Simulation summary

When tetragonal ordered In$_{0.5}$Al$_{0.5}$Te [I4/mcm, No. 140] is calculated with r2SCAN+rVV10, the calculated density is 5.44 g/cm3, the decomposition energy (negative if stable) is -10 meV per atom and the cohesive energy (E$_{coh}$) is 3.30 eV/atom. When cubic GeMn$_3$N [Pm$\bar{3}$m, No. 221] is calculated with r²SCAN, the calculated density is 6.51 g/cm3, the decomposition energy (negative if stable) is 29 meV per atom, the cohesive energy (E$_{coh}$) is 4.04 eV/atom and the density of states at the Fermi level is 0.43 per eV per atom. We ran r²SCAN on tetragonal Ni$_5$PtRh$_4$ [I4$_1$/a, No. 88] and found that its calculated density is 11.87 g/cm3, its decomposition energy (negative if stable) is 28 meV per atom, its cohesive energy (E$_{coh}$) is 5.08 eV/atom and its density of states at the Fermi level is 1.08 per eV per atom. We ran r2SCAN+U+rVV10 on monoclinic Co$_2$MnO$_4$Zn [Pm, No. 6] and found that its calculated density is 5.17 g/cm3 and its decomposition energy (negative if stable) is 34 meV per atom. We ran r²SCAN on triclinic S$_9$Tm$_4$Y$_2$ [P$\bar{1}$, No. 2] and found that its calculated density is 5.11 g/cm3. When cubic Cs$_2$NaBiCl$_6$ (cesium sodium bismuth chloride) [Fm$\bar{3}$m, No. 225] is calculated with r2SCAN+rVV10, the calculated density is 3.78 g/cm3, the decomposition energy (negative if stable) is -12 meV per atom and the cohesive energy (E$_{coh}$) is 3.25 eV/atom. When orthorhombic KLuP$_2$S$_6$ [Fdd2, No. 43] is calculated with r²SCAN, the calculated density is 2.63 g/cm3, the decomposition energy (negative if stable) is 18 meV per atom and the cohesive energy (E$_{coh}$) is 4.04 eV/atom. When SrGdAu2Ge2 [P-3m1] is calculated with r²SCAN, the calculated density is 9.21 g/cm3, the cohesive energy (E$_{coh}$) is 4.22 eV/atom and the density of states at the Fermi level is 0.53 per eV per atom. When tetragonal H$_2$La$_2$O$_2$Pd [I4/mmm, No. 139] is calculated with r²SCAN, the calculated density is 6.20 g/cm3, the decomposition energy (negative if stable) is 9 meV per atom and the cohesive energy (E$_{coh}$) is 5.26 eV/atom. We ran r²SCAN on tetragonal Bi$_2$HfMgPt$_2$ [I$\bar{4}$2d, No. 122] and found that its calculated density is 12.33 g/cm3, its decomposition energy (negative if stable) is -7 meV per atom, its cohesive energy (E$_{coh}$) is 4.72 eV/atom and its density of states at the Fermi level is 0.046 per eV per atom. When CsBaBr3 [Pnma] is calculated with r²SCAN, the calculated density is 4.17 g/cm3, the decomposition energy (negative if stable) is 21 meV per atom and the cohesive energy (E$_{coh}$) is 3.67 eV/atom. As measured, CsBaBr3 (phase not stated) has a density of 3.8 g/cm³ (single crystal, Eu-doped). We ran r²SCAN on tetragonal Au$_2$LiSn$_2$Zr [I$\bar{4}$2d, No. 122] and found that its calculated density is 9.12 g/cm3, its cohesive energy (E$_{coh}$) is 3.97 eV/atom and its density of states at the Fermi level is 0.58 per eV per atom. When MnTaWO6 [P42nm] is calculated with GGA-PBE, the calculated density is 8.19 g/cm3, the decomposition energy (negative if stable) is 70 meV per atom and the cohesive energy (E$_{coh}$) is 6.53 eV/atom. When trigonal C$_{12}$IY [P3, No. 143] is calculated with r2SCAN+rVV10, the calculated density is 3.48 g/cm3, the cohesive energy (E$_{coh}$) is 7.20 eV/atom and the density of states at the Fermi level is 0.099 per eV per atom. When cubic Br$_6$Cs$_2$CuRh [Fm$\bar{3}$m, No. 225] is calculated with r2SCAN+rVV10, the calculated density is 5.44 g/cm3, the decomposition energy (negative if stable) is 42 meV per atom and the cohesive energy (E$_{coh}$) is 3.16 eV/atom. When Sc7Os2Te2 [Imm2] (no spin) is calculated with r²SCAN, the calculated density is 6.52 g/cm3, the cohesive energy (E$_{coh}$) is 5.17 eV/atom and the density of states at the Fermi level is 0.889 per eV per atom.